When a (010)-oriented VSc<sub>2</sub>C<sub>2</sub> surface (C2/c) (d<sub>slab</sub> = 19.3 Å) is calculated with DFT (PBEsol), the specific surface energy is 2.2 J/m^2.
We ran r2SCAN meta-GGA on the (11-20) surface of SrPdNiZn (R3m) (4.3 Å film) and found that its vacuum work function is 3.7 eV.